## α-cristobalite SiO2(101) with a single-silanol surface concentration of 4.9 × 10¹⁴ cm⁻², reaction Sn-O-H* + InMe3 → Sn-O-InMe2* + CH4 (next cycle's ligand exchange; following O-H* + SnCl4 → O-SnCl3* + HCl and then O-SnCl3* + H2O → O-SnCl2(OH)* + HCl and then O-SnCl2(OH)* + H2O → O-SnCl(OH)2* + HCl and then O-SnCl(OH)2* + H2O → O-Sn(OH)3* + HCl; the grafted Sn is bonded to one O and one OH of the surface), periodic cell with a 1.63 nm² cross section
r²SCAN+rVV10 results
remark: other bonds change too; the starting surface has a lower form
post-reaction bond distance R(In-O) of the newly formed bond: 2.40 Å